Calculated properties

crystal; symmetry; case; theory; remark; result; experimental value
monoclinic ordered W0.8Mo0.2S2; Cm, monoclinic; -; rVV10; -; "length of lattice vector a 12.56 angstrom; cell length b 3.217 angstrom; unit-cell edge length c 14.41 angstrom"; -
tetragonal NiCuAl2; P4/mmm, tetragonal; -; MACE-MPA-0 (machine-learned potential); -; mean atomic volume 12 Å³ per atom; -
rhombohedral AgTaO3 (silver tantalate); R-3c, rhombohedral; -; DFT-PBEsol; -; "length of lattice vector a 5.477 angstrom; unit-cell edge length c 13.80 angstrom"; -
Hf2Zr2Te4SSe3; -; sheet; DFT-r2SCAN; -; workfunction 5.0 eV; -
ScZnAlO4; R3m; Si substituting for Al, 1 in 4; DFT-PBEsol; -; "length of lattice vector a 3.219 angstrom; unit-cell edge length c 25.26 angstrom; average distance from the impurity site to the 5 nearest atoms 1.759 angstrom; ΔV/V (per-atom volumes) 0.406 %"; -
Al4Zr2C5; R-3m; neutral Al vacancy (site 1 of 2), 44-atom cell, from the pure elements; DFT-PBEsol; -; E_form 5.8 eV; -
CrAu7; Fm-3m; -; DFT-PBEsol; -; "near-Fermi-level density of states (DOS, window half-width ≈ 0.4 eV) 0.347 states/eV per atom; degree of spin polarisation around EF 2.41 %; largest local spin magnetic moment μ_spin 3.682 μ_B"; -
GeAsSe; -; neutral point defect Ge_{As} in a sheet, 24-atom cell, from the pure elements; PBE+D3(BJ); -; E_form 0.9 eV; -
tetragonal BaTeS2; P-421m, tetragonal; (100) surface, 10.8 Å film; DFT-PBE; -; electron affinity χ 4.0 eV; -
monoclinic In2GeSiO7; Cm, monoclinic; -; DFT-PBEsol; -; mean atomic volume 12 Å³ per atom; -
ZrTiGe2; P-6m2; -; DFT-PBEsol; -; "near-Fermi-level density of states (DOS, window half-width ≈ 0.2 eV) 0.229 states/eV per atom; Fermi-surface average of vF 3.729 10⁵ m/s"; -
trigonal ordered In0.25Ga0.75S; P3m1, trigonal; neutral point defect V_{Ga} (site 2 of 3), 32-atom cell; PBE+D3(BJ); doubtful: the moment doesn't fit the electron count, so bands are partly filled on this k-mesh; "calculated largest spacing between adjacent energy levels near the Fermi level 0.617 eV; calculated energy gap between occupied and unoccupied states 0.000 eV"; -
hexagonal CsVBr3; P63/mmc, hexagonal; (11-20) surface, 7.5 Å film; SCAN; not the ground state; net spin moment 0.6 μB/atom; -
tetragonal AlPO4 (aluminum phosphate); I-4, tetragonal; (100) surface, 5.1 Å film; HSE06@PBE; -; calculated energy band gap 7.3 eV; bulk AlPO4 (phase not stated): optical gap 8.1 eV
MgGeN2; R-3m; Ag substituting for Mg, 1 in 7; revTPSS; -; "cell spin magnetic moment 1 μ_B; largest local spin magnetic moment μ_spin 0.251 μ_B"; -
trigonal ordered In0.5Ga0.5N; P3m1, trigonal; neutral point defect V_{N} (next to 1 Ga and 3 In), 36-atom cell, from the pure elements; DFT-PBE; doubtful: it includes the strain energy of another functional's geometry; E_form 0.9 eV; -